First-principles data

| Formula | Symmetry | Method | Onset of direct absorption at 1 per μm [eV] | Calculated onset above band gap [eV] | Onset of direct absorption at 10 per μm [eV] | Direct absorption at 589 nm [per μm] | Efficiency of an ideal solar cell 0.5 μm thick by direct absorption [%] |
|---|---|---|---|---|---|---|---|
| K2CoAgH6 | P-3m1, no. 164 | r2SCAN shifted to the HSE06 gap | 3.48 | 0.11 | 4.02 | 0.00 | 1.4 |